Calculated properties

GaMo2Ti2C3 in P63/mmc, #194
functional: r2SCAN meta-GGA
magnetization M: 0.00 μB per atom

HfBeTe in P4/nmm, #129
functional: r2SCAN+rVV10
magnetization M: 0.00 μB per atom

Ta2Al2KRbO6F6 in Cm, #8
functional: HSE06 hybrid DFT
calculated smallest valence-to-conduction band separation at the same k-point: 6.04 eV

Ti2Al9RbO18 in P-3m1, #164
functional: r2SCAN meta-GGA
volume per atom: 12.0 Å³ per atom

Sn3Th3Y2 in P63/mcm, #193
functional: r2SCAN meta-GGA
magnetization M: 0.00 μB per atom

Ba4Nb2O9 in P63/m
functional: HSE06 hybrid DFT
calculated bandgap energy: 5.16 eV

TiHf8ScN12 (132) in C2/m, #12, slab: large
functional: RPBE
Ead of H using RPBE: -0.12 eV

AlSc3Te4Se2 in I41/amd, #141
functional: r2SCAN+rVV10
volume per atom: 28.1 Å³ per atom